Simulation summary

Compound & Symmetry & System & Theory & V/N [Å^3/atom] \\
\hline
inverse perovskite Ti$_3$AlN & - & - & PBE & 14.1 \\
ScCu$_2$GaO$_4$ & P$\bar{3}$m1 & +1.5% (0001) biaxial strain & PBE & 12.5 \\